Relaxed structures from a DFT study of O on C's site next to Sc on Si's site in SiC (P63mc)

They can include metastable forms and reference structures, such as a clean host or a free molecule. Learned potentials proposed many of the starting structures, and made any amorphous part.

A periodic cell (C199OScSi199, charge -1), relaxed in r2SCAN:
400
Lattice="15.3894 0 0 -7.6947 13.3276 0 0 0 20.1543" pbc="T T T"
Si 3.077 -0.001 0
Si 6.155 0 0.001
Si 1.538 2.665 0
Si 4.617 2.667 0.001
Si -0.001 5.331 0
Si 3.079 5.332 0.003
Si 6.156 5.332 0.002
Si 9.232 5.331 -0.001
Si -1.541 7.997 0
Si 1.54 7.997 0.001
Si 4.618 7.997 0.002
Si 7.694 7.997 0.001
Si 10.77 7.997 0.001
Si -3.079 10.662 0.003
Si -0.001 10.662 0.001
Si 6.155 10.661 -0.001
Si 9.232 10.661 0.001
C 1.535 2.663 1.885
C 4.613 2.665 1.887
C 7.687 2.665 1.885
C 10.76 2.665 1.872
C 13.841 2.661 1.878
C -0.004 5.329 1.885
C 3.076 5.33 1.889
C 6.152 5.33 1.891
C 9.228 5.33 1.886
C 12.306 5.33 1.882
C -1.543 7.996 1.885
C 1.537 7.994 1.887
C 4.614 7.995 1.891
C 7.691 7.995 1.89
C 10.768 7.996 1.888
C -3.081 10.661 1.891
C -0.004 10.659 1.889
C 3.073 10.657 1.885
C 6.152 10.658 1.886
C 9.23 10.659 1.888
C -4.62 13.324 1.885
C -1.544 13.326 1.889
C 1.532 13.324 1.881
C 4.61 13.317 1.872
C 7.691 13.324 1.882
Si -0.007 1.773 2.512
Si 3.075 1.773 2.516
Si 6.149 1.776 2.519
Si 9.224 1.773 2.51
Si 12.293 1.767 2.494
Si -1.546 4.439 2.512
Si 1.535 4.441 2.516
Si 4.612 4.441 2.522
Si 7.691 4.441 2.52
Si 10.767 4.44 2.513
Si -3.082 7.107 2.516
Si -0.005 7.108 2.516
Si 3.074 7.106 2.522
Si 6.153 7.107 2.522
Si 9.23 7.106 2.52
Si -4.621 9.772 2.521
Si -1.543 9.77 2.522
Si 1.534 9.769 2.519
Si 4.613 9.772 2.52
Si 7.691 9.772 2.52
Si -6.159 12.437 2.516
Si -3.083 12.438 2.522
Si -0.006 12.436 2.519
Si 3.07 12.433 2.51
Si 6.15 12.437 2.513
C -0.013 1.771 4.399
C 3.073 1.771 4.402
C 6.145 1.774 4.413
C 9.213 1.769 4.4
C 12.273 1.755 4.363
C -1.551 4.435 4.399
C 1.536 4.441 4.405
C 4.611 4.44 4.418
C 7.689 4.44 4.415
C 10.765 4.438 4.406
C -3.083 7.108 4.407
C -0.008 7.108 4.402
C 3.073 7.105 4.418
C 6.152 7.106 4.417
C 9.229 7.105 4.415
C -4.622 9.771 4.414
C -1.546 9.768 4.418
C 1.53 9.766 4.413
C 4.611 9.77 4.415
C 7.69 9.772 4.415
C -6.159 12.435 4.407
C -3.087 12.436 4.418
C -0.012 12.433 4.412
C 3.06 12.426 4.4
C 6.148 12.436 4.406
Si 3.068 0.001 5.04
Si 13.809 2.642 4.996
Si 1.527 2.665 5.028
Si 4.604 2.661 5.037
Si 7.683 2.66 5.035
Si 10.754 2.652 5.015
Si -0.007 5.321 5.028
Si 3.068 5.326 5.041
Si 6.151 5.328 5.04
Si 9.231 5.326 5.038
Si 12.309 5.33 5.026
Si -1.543 7.988 5.04
Si 1.528 7.989 5.037
Si 4.611 7.994 5.04
Si 7.692 7.995 5.04
Si 10.77 7.994 5.038
Si -3.084 10.659 5.042
Si -0.008 10.656 5.039
Si 3.067 10.655 5.035
Si 6.15 10.663 5.038
Si 9.23 10.662 5.038
Si -1.548 13.324 5.039
Si 1.527 13.321 5.031
Si 4.596 13.319 5.015
Si 7.692 13.326 5.026
C 13.74 2.602 6.833
C 3.064 0.004 6.936
C 1.536 2.664 6.894
C 4.604 2.663 6.928
C 7.677 2.661 6.923
C 10.731 2.65 6.893
C -3.08 5.338 6.906
C -0.003 5.33 6.894
C 3.071 5.328 6.936
C 6.152 5.33 6.929
C 9.231 5.329 6.927
C -1.543 7.983 6.936
C 1.53 7.987 6.928
C 4.613 7.995 6.929
C 7.693 7.996 6.928
C 10.77 7.996 6.925
C 3.065 10.649 6.923
C -3.084 10.659 6.932
C -0.009 10.655 6.928
C 6.152 10.662 6.927
C 9.232 10.66 6.925
C -7.69 13.323 6.906
C -1.55 13.324 6.928
C 1.524 13.319 6.92
C 4.583 13.3 6.893
Si -0.1 3.497 7.431
Si 13.822 0.834 7.521
Si 10.762 0.883 7.544
Si 12.25 3.557 7.521
Si 1.52 0.917 7.559
Si 4.606 0.888 7.559
Si 7.685 0.885 7.555
Si 3.058 3.546 7.555
Si 9.217 3.547 7.555
Si 6.145 3.551 7.557
Si -1.524 6.189 7.559
Si 1.521 6.207 7.555
Si 4.614 6.218 7.56
Si 7.695 6.219 7.558
Si 10.776 6.219 7.558
Si -3.079 8.878 7.559
Si -0.006 8.876 7.559
Si 3.069 8.878 7.557
Si 6.155 8.887 7.558
Si 9.235 8.886 7.558
Si -1.545 11.548 7.558
Si 1.531 11.545 7.555
Si 4.602 11.541 7.555
Si -4.624 11.554 7.559
Si 7.696 11.554 7.558
C 13.849 0.702 9.361
C 10.768 0.886 9.439
C 12.148 3.646 9.361
C 4.616 0.893 9.458
C 7.69 0.887 9.452
C 1.509 0.962 9.473
C 3.124 3.569 9.462
C 6.161 3.558 9.454
C 9.204 3.551 9.45
C -1.491 6.158 9.473
C 4.634 6.23 9.457
C 7.701 6.224 9.454
C 1.575 6.252 9.462
C 10.77 6.25 9.455
C -3.068 8.877 9.458
C 0.003 8.883 9.458
C 3.084 8.888 9.454
C 6.163 8.889 9.454
C 9.24 8.889 9.454
C 1.535 11.548 9.452
C 4.599 11.527 9.45
C 7.72 11.534 9.455
C -4.62 11.564 9.458
C -1.54 11.551 9.455
Sc -1.354 2.772 9.754
Si 3.072 0.02 10.088
Si 6.156 0 10.078
Si 9.237 0.002 10.07
Si 4.646 2.667 10.085
Si 7.692 2.666 10.076
Si 10.767 2.675 10.055
O 0.446 3.812 10.055
Si 3.109 5.349 10.087
Si 6.168 5.335 10.078
Si 9.241 5.33 10.071
Si 12.293 5.323 10.072
Si -4.618 8.004 10.08
Si -1.526 7.982 10.088
Si 1.555 8.021 10.085
Si 4.626 8.006 10.078
Si 7.701 8.001 10.075
Si -6.15 10.658 10.08
Si -3.075 10.664 10.079
Si 0 10.663 10.078
Si 3.077 10.66 10.076
Si 6.158 10.669 10.071
Si 4.623 13.319 10.055
Si 7.678 13.316 10.072
Si 1.684 2.697 10.208
Si 0.099 5.442 10.208
C 0.009 0.004 11.969
C 3.088 0.003 11.978
C 6.162 0.002 11.969
C 9.241 0.005 11.962
C 12.324 0.01 11.954
C -1.497 2.69 12.037
C 4.636 2.665 11.979
C 7.705 2.667 11.968
C 10.787 2.672 11.954
C -3.07 5.337 11.969
C 3.09 5.338 11.978
C 6.165 5.335 11.968
C 9.242 5.334 11.964
C -4.611 8.003 11.971
C -1.532 8.004 11.978
C 1.548 8.014 11.979
C 4.624 8.003 11.968
C 7.701 8.001 11.966
C -6.148 10.665 11.971
C -3.073 10.665 11.969
C 0.005 10.667 11.969
C 3.084 10.671 11.968
C 6.162 10.668 11.964
C 1.602 2.652 12.057
C 0.019 5.393 12.057
Si 0.001 1.79 12.611
Si 3.115 1.765 12.649
Si 6.174 1.779 12.603
Si 9.255 1.784 12.589
Si 12.359 1.805 12.569
Si -1.527 4.438 12.611
Si 4.63 4.445 12.605
Si 7.706 4.445 12.595
Si 10.786 4.443 12.591
Si 1.558 4.454 12.643
Si -3.073 7.108 12.6
Si 0.008 7.147 12.649
Si 3.086 7.119 12.605
Si 6.164 7.113 12.596
Si 9.241 7.11 12.595
Si -4.612 9.777 12.601
Si -1.536 9.781 12.6
Si 1.55 9.788 12.603
Si 4.624 9.783 12.595
Si 7.7 9.78 12.595
Si -6.154 12.444 12.6
Si -3.07 12.439 12.6
Si 0.01 12.445 12.595
Si 3.094 12.454 12.589
Si 6.162 12.451 12.591
C 0.022 1.775 14.515
C 3.103 1.773 14.529
C 6.167 1.779 14.498
C 9.243 1.781 14.488
C 12.316 1.78 14.489
C 1.551 4.45 14.526
C 4.625 4.445 14.501
C 7.702 4.446 14.492
C 10.781 4.447 14.492
C -1.53 4.463 14.515
C -3.072 7.115 14.498
C 0.008 7.132 14.529
C 3.084 7.114 14.501
C 6.161 7.112 14.493
C 9.239 7.111 14.492
C -4.611 9.777 14.497
C -1.534 9.78 14.497
C 1.546 9.783 14.498
C 4.623 9.779 14.492
C 7.7 9.777 14.492
C -6.147 12.442 14.498
C -3.07 12.44 14.497
C 0.007 12.444 14.493
C 3.086 12.445 14.488
C 6.163 12.445 14.492
Si 0.008 0.004 15.121
Si 6.164 0.002 15.117
Si 9.243 0.006 15.11
Si 12.318 0.011 15.109
Si -1.53 2.671 15.105
Si 1.551 2.663 15.132
Si 4.633 2.668 15.131
Si 7.707 2.668 15.114
Si 10.785 2.666 15.109
Si -3.07 5.337 15.121
Si 0.004 5.343 15.132
Si 3.088 5.337 15.13
Si 6.164 5.335 15.117
Si 9.243 5.333 15.113
Si -4.612 8 15.116
Si -1.538 8.007 15.129
Si 1.549 8.01 15.131
Si 4.624 8.003 15.117
Si 7.701 8 15.114
Si -6.151 10.666 15.116
Si -3.073 10.665 15.119
Si 0.005 10.668 15.117
Si 3.086 10.672 15.114
Si 6.162 10.67 15.113
Si -4.608 13.324 15.129
C 0.004 -0.001 17.01
C 6.159 0.001 17.007
C 9.237 0.002 17.002
C 12.316 0.002 17.002
C -1.534 2.668 17.004
C 1.547 2.668 17.018
C 4.625 2.669 17.016
C 7.7 2.668 17.004
C 10.776 2.669 17.002
C -3.077 5.336 17.01
C 0.006 5.337 17.018
C 3.086 5.336 17.016
C 6.161 5.334 17.007
C 9.237 5.334 17.003
C -4.615 7.999 17.007
C -1.539 8.002 17.015
C 1.546 8.003 17.016
C 4.622 8 17.007
C 7.698 7.999 17.005
C -6.153 10.663 17.007
C -3.075 10.664 17.009
C 0.003 10.665 17.007
C 3.082 10.666 17.004
C 6.16 10.664 17.003
C -4.613 13.326 17.015
Si 1.541 0.889 17.64
Si 4.621 0.89 17.64
Si 7.699 0.891 17.633
Si 10.777 0.891 17.63
Si 13.854 0.892 17.632
Si 0.002 3.556 17.638
Si 3.083 3.557 17.643
Si 6.163 3.557 17.639
Si 9.238 3.557 17.631
Si 12.316 3.556 17.632
Si -1.538 6.222 17.64
Si 1.544 6.223 17.643
Si 4.623 6.224 17.64
Si 7.699 6.222 17.635
Si 10.774 6.222 17.636
Si -3.078 8.888 17.64
Si 0.003 8.889 17.64
Si 3.084 8.89 17.639
Si 6.16 8.888 17.635
Si 9.236 8.887 17.636
Si -4.615 11.55 17.64
Si -1.537 11.552 17.638
Si 1.543 11.553 17.633
Si 4.621 11.554 17.631
Si 7.697 11.552 17.636
C 1.539 0.887 19.533
C 4.617 0.889 19.533
C 7.693 0.889 19.529
C 10.771 0.888 19.524
C 13.85 0.887 19.526
C -0.001 3.554 19.531
C 3.079 3.555 19.535
C 6.156 3.556 19.532
C 9.23 3.556 19.525
C 12.31 3.555 19.526
C -1.54 6.221 19.533
C 1.54 6.221 19.535
C 4.619 6.221 19.534
C 7.694 6.221 19.531
C 10.77 6.221 19.531
C -3.08 8.886 19.534
C 0 8.886 19.533
C 3.08 8.885 19.532
C 6.156 8.885 19.531
C 9.233 8.885 19.531
C -4.617 11.549 19.534
C 1.539 11.55 19.529
C 4.617 11.547 19.525
C 7.694 11.548 19.531
C -1.54 11.551 19.533
Si 9.232 0 20.149
Si 10.768 2.667 20.144
Si 13.848 2.665 20.149
Si 4.616 13.324 20.144
Si 7.693 2.667 20.152
Si 12.309 5.331 20.151
Si 3.078 10.661 20.152
Si 7.693 13.326 20.151
